DFT results

r²SCAN+rVV10 predicts that GeAs in #160 has a compression modulus of 36 GPa.

HSE gives CaB12H12 in C2/c a theoretical minimum direct band gap of 6.39 eV and a theoretical band gap including spin-orbit coupling of 6.38 eV.

r²SCAN gives Li2Ba6Pb3P12O40 in #2 an avg. Bader vol. (Li) of 3.3 Å^3, an avg. Bader vol. (Ba) of 24.1 Å^3, an avg. Bader vol. (Pb) of 22.7 Å^3, an avg. Bader vol. (P) of 2.9 Å^3 and an avg. Bader vol. (O) of 16.3 Å^3.

r²SCAN+rVV10 gives Pt2CsTe3 in #166 a theoretical minimum direct band gap of 0.76 eV and a theoretical band gap including spin-orbit coupling of 0.56 eV.